Calculated properties

PBEsol+D3(BJ)-ATM predicts that the (0001) surface of Cu3Si (space group P63/mmc) (6.1 Å film) (remark: doubtful) has a density of states within about 0.2 eV of the Fermi level of 0.332 states/eV per atom.
hybrid DFT (HSE06) predicts that the (11-20) surface of LaPtPdIn (space group P-6m2) (6.9 Å film) has a density of states within about 0.2 eV of the Fermi level of 0.428 states/eV per atom.
HISS predicts that Ni₂Y₃Zn (space group P4/mmm, No. 123) has a density of states within about 0.2 eV of the Fermi level of 0.562 states/eV per atom.
DFT (r2SCAN) gives a (110) film of CuAl5 (about 9 Å thick ({111} on the underlying cubic axes), with Ga for the outermost Al) a density of states within about 0.2 eV of the Fermi level of 0.374 states/eV per atom.
r²SCAN+SOC gives Ir₂VZn (space group P4/mmm, No. 123) a density of states within about 0.2 eV of the Fermi level of 0.755 states/eV per atom and a mean Fermi velocity of 4.549 10⁵ m/s.
WC predicts that LuCoH3 (space group Cmcm) has a density of states within about 0.2 eV of the Fermi level of 0.225 states/eV per atom.
hybrid DFT (HSE06) predicts that AlTi₃Zn (space group Cmcm, No. 63) has a density of states within about 0.2 eV of the Fermi level of 0.736 states/eV per atom.
DFT (r2SCAN) predicts that a (11-20) slab of C₂NTaZr₂ (space group P3m1, No. 156) (4.8 Å thick layer) has a density of states within about 0.2 eV of the Fermi level of 0.360 states/eV per atom.
rev-vdW-DF2 predicts that a (110) slab of orthorhombic PdSi (4.4 Å thick layer) (remark: doubtful) has a density of states within about 0.2 eV of the Fermi level of 0.405 states/eV per atom.
DFT (PBEsol) gives a (110) slab of N₃O₂Ti₈ (space group C2/m, No. 12) (10.1 Å thick layer) a density of states within about 0.2 eV of the Fermi level of 0.787 states/eV per atom.
DFT (PBEsol) gives FePt2Ga (space group I4/mmm) a density of states within about 0.2 eV of the Fermi level of 0.773 states/eV per atom, a mean Fermi velocity of 3.079 10⁵ m/s, a spin polarisation near the Fermi level of -67.77 %, a shear modulus (Hill average) of 71.20 GPa, a Young's modulus (Hill average) of 192.6 GPa and an elastic constant C11 of 288.8 GPa.
hybrid DFT (HSE06) gives a (001) slab of IrMg₂Zn₂ (space group C2/c, No. 15) (9.9 Å thick layer) a density of states within about 0.2 eV of the Fermi level of 0.267 states/eV per atom.
hybrid DFT (HSE06) predicts that the (110) surface of YScPt2 (space group Fm-3m) (7.1 Å film) has a density of states within about 0.2 eV of the Fermi level of 0.549 states/eV per atom.
DFT (LDA) gives a (11-20) slab of Al₂CuHf₂Ni₃ (space group P3m1, No. 156) (8.2 Å thick layer) a density of states within about 0.2 eV of the Fermi level of 0.689 states/eV per atom.
MS1 predicts that a (11-20) film of SrMgZn2Ge2 (about 9 Å thick (on the ordered crystal's own axes), with Ag for the outermost Zn) has a density of states within about 0.2 eV of the Fermi level of 0.432 states/eV per atom.
r²SCAN+rVV10 gives the (010) surface of CaMgNi2In4 (space group Amm2) (4.2 Å film) a density of states within about 0.2 eV of the Fermi level of 0.523 states/eV per atom.
r²SCAN+SOC gives a (001) slab of Cu₂In₅Sr (space group C2/m, No. 12) (8.1 Å thick layer) a density of states within about 0.2 eV of the Fermi level of 0.433 states/eV per atom.
DFT (r2SCAN) predicts that a (001) slab of Co₅Se₈ (space group F-43m, No. 216) (14.5 Å thick layer) has a density of states within about 0.2 eV of the Fermi level of 0.510 states/eV per atom.
DFT (r2SCAN) predicts that a (100) thin film of Ca₂SrZn₂ (thickness t ≈ 9 Å (ordered-cell indices), Ba substitution at the outermost Ca sites) (remark: doubtful) has a density of states within about 0.2 eV of the Fermi level of 0.862 states/eV per atom.
r²SCAN+rVV10 predicts that a (100) slab of Ge₂NiPd₂V (space group P2₁/m, No. 11) (12.4 Å thick layer) has a density of states within about 0.2 eV of the Fermi level of 0.650 states/eV per atom.
v2-sregTM gives a (100) slab of AgAl₄Cu₂ (space group I4mm, No. 107) (5.5 Å thick layer) (remark: doubtful: the cells may differ in a second way, such as a distortion that only some of them made, so their differences needn't come from the stated change) a density of states within about 0.2 eV of the Fermi level of 0.410 states/eV per atom.
hybrid DFT (HSE06) gives Sc4Pt3Ga (space group R-3m) a density of states within about 0.2 eV of the Fermi level of 0.404 states/eV per atom.
DFT (r2SCAN) gives a (100) slab of tetragonal Heusler MnRh₂Sb (6.1 Å thick layer) a density of states within about 0.2 eV of the Fermi level of 0.604 states/eV per atom, a spin polarisation near the Fermi level of 10.52 % and a largest spin moment on one atom of 4.403 μB.
SG4 gives a (11-20) slab of As₂Cu₂LaSr (space group P-3m1, No. 164) (6.2 Å thick layer) a density of states within about 0.2 eV of the Fermi level of 0.491 states/eV per atom.